Within r²SCAN+U, Ni₆GeO₈ (space group #225) is found to have a site magnetic moment (max.) of 1.67 μ_B, a magnetic polarization J of 0.00 T and an energetic preference for ferromagnetism over the lowest-lying alternative ordering of -98.5 meV per magnetic atom.
NaMnMoO4F (space group C2/c) was studied in r²SCAN+U, where its site magnetic moment (max.) equals 4.22 μ_B, its magnetic polarization J equals 0.00 T and its energetic preference for ferromagnetism over the lowest-lying alternative ordering equals -16 meV per magnetic atom.
Within r²SCAN+rVV10, MgV₂Se₄ (space group #12) is found to have a site magnetic moment (max.) of 1.86 μ_B, a magnetic polarization J of 0.33 T and an energetic preference for ferromagnetism over the lowest-lying alternative ordering of 4 meV per magnetic atom.
CaLa₂IrO₆ (space group #14) was studied in r²SCAN (remark: the magnetic order is undecided), where its site magnetic moment (max.) equals 0.49 μ_B, its magnetic polarization J equals 0.08 T and its energetic preference for ferromagnetism over the lowest-lying alternative ordering equals 1 meV per magnetic atom.
Within r²SCAN, MoMn₂C (space group #62) is found to have a site magnetic moment (max.) of 2.27 μ_B, a magnetic polarization J of 0.00 T, an absolute DOS spin polarization at E_F of 0.00 % and an energetic preference for ferromagnetism over the lowest-lying alternative ordering of -84 meV per magnetic atom.
Within r²SCAN, spinel copper thiochromite is found to have a site magnetic moment (max.) of 2.68 μ_B, a magnetic polarization J of 0.50 T, an absolute DOS spin polarization at E_F of 61 % and an energetic preference for ferromagnetism over the lowest-lying alternative ordering of 42 meV per magnetic atom. Experimentally, it has a saturation moment per atom of 0.654 μB (normal spinel).
Within r²SCAN, MnAl₃N₄ (space group #115) is found to have a site magnetic moment (max.) of 3.18 μ_B, a magnetic polarization J of 0.00 T, an absolute DOS spin polarization at E_F of 0.00 % and an energetic preference for ferromagnetism over the lowest-lying alternative ordering of -18 meV per magnetic atom.
Within r²SCAN+rVV10, GdBi₃O₆ (space group #205) (remark: the magnetic order is undecided) is found to have a site magnetic moment (max.) of 6.85 μ_B, a magnetic polarization J of 0.48 T and an energetic preference for ferromagnetism over the lowest-lying alternative ordering of 0.0 meV per magnetic atom.
V2ReMn (space group Fm-3m) was studied in r²SCAN, where its site magnetic moment (max.) equals 2.65 μ_B, its magnetic polarization J equals 0.04 T and its absolute DOS spin polarization at E_F equals 26 %.
Within r²SCAN+rVV10, ZrW₂O₇ (space group #7) is found to have a site magnetic moment (max.) of 0.13 μ_B, a magnetic polarization J of 0.01 T and an absolute DOS spin polarization at E_F of 16 %.
Within r²SCAN+U+rVV10, Tl₄BaCu₃O₆ (space group #12) (remark: the magnetic order is undecided) is found to have a site magnetic moment (max.) of 0.59 μ_B, a magnetic polarization J of 0.00 T and an energetic preference for ferromagnetism over the lowest-lying alternative ordering of -117 meV per magnetic atom.
Sc₂TiAl (space group #225) was studied in r²SCAN, where its site magnetic moment (max.) equals 1.79 μ_B, its magnetic polarization J equals 0.00 T, its absolute DOS spin polarization at E_F equals 0.00 % and its energetic preference for ferromagnetism over the lowest-lying alternative ordering equals -13 meV per magnetic atom.
NiPd₂ (space group #164) was studied in r²SCAN+rVV10, where its site magnetic moment (max.) equals 1.15 μ_B, its magnetic polarization J equals 0.00 T, its absolute DOS spin polarization at E_F equals 0.00 % and its energetic preference for ferromagnetism over the lowest-lying alternative ordering equals -18.6 meV per magnetic atom.
CuScTcS₄ (space group #44) was studied in r²SCAN, where its site magnetic moment (max.) equals 1.39 μ_B, its magnetic polarization J equals 0.00 T and its energetic preference for ferromagnetism over the lowest-lying alternative ordering equals -92 meV per magnetic atom.
Within r²SCAN+U, LaCo2F7 (space group P21/c) is found to have a site magnetic moment (max.) of 2.63 μ_B, a magnetic polarization J of 0.00 T and an energetic preference for ferromagnetism over the lowest-lying alternative ordering of -4 meV per magnetic atom.
Within r²SCAN, Co₃Pt₇ (space group #12) is found to have a site magnetic moment (max.) of 2.27 μ_B, a magnetic polarization J of 0.72 T, an absolute DOS spin polarization at E_F of 25 % and an energetic preference for ferromagnetism over the lowest-lying alternative ordering of 30 meV per magnetic atom.